Computed values

- Sc3InN4 (R-3m), (11-20) slab, 8.0 Å thin film: DFT-r2SCAN ionization potential (IP) 3.8 eV
- ZnSe, (110) film, about 10 Å thick: PBE+D3 ionization potential (IP) 5.7 eV
- GeSi3H, freestanding sheet: HSE06@PBE ionization potential (IP) 4.7 eV
- Ga2SeS, sheet: DFT-r2SCAN (remark: doubtful) ionization potential (IP) 6.2 eV
- zinc blende GaP, (110) slab, 3.9 Å thin film: HSE06@PBE ionization potential (IP) 6.1 eV [lab value: ionisation energy 5.98 eV (single crystal, (110) face, 1x1 surface)]
- theta-Al2O3, (110) slab, 5.7 Å thin film: DFT (LDA) ionization potential (IP) 7.6 eV
- GaAlBi2 (P3m1), (11-20) slab, 11.2 Å thin film: DFT-r2SCAN ionization potential (IP) 4.5 eV
- cubic KBH4 (F-43m), (110) surface, 9.5 Å film: RPBE+D3 ionization potential (IP) 6.5 eV
- SnSi2Ge3 (Imm2), (010) slab, d_slab = 12.1 Å, hydrogen termination: AM05 ionization potential (IP) 4.0 eV
- SrCO3 (Pnma), (110) slab, 8.4 Å thin film: PBE0@PBE ionization potential (IP) 7.1 eV
- SrCaPBr (P4/mmm), (110) surface, 9.2 Å film: DFT-HSE06 ionization potential (IP) 3.7 eV
- Re3S4Cl (P-1), freestanding sheet, layer count 2: DFT-PBE ionization potential (IP) 6.6 eV
- Ga2S3 (R-3), (11-20) surface, 9.3 Å film: DFT-r2SCAN (remark: doubtful: the cells may differ in a second way, such as a distortion that only some of them made, so their differences needn't come from the stated change) ionization potential (IP) 6.6 eV
- WSSe (P-3m1), freestanding sheet, layer count 3: PBE+D3(BJ) (remark: doubtful) ionization potential (IP) 5.2 eV
- GaAlAs2 (Pmn2_1), (110) slab, 10.8 Å thin film: DFT (LDA) ionization potential (IP) 5.0 eV
- GeO (P4/nmm), freestanding sheet, layer count 1: DFT (LDA) ionization potential (IP) 5.8 eV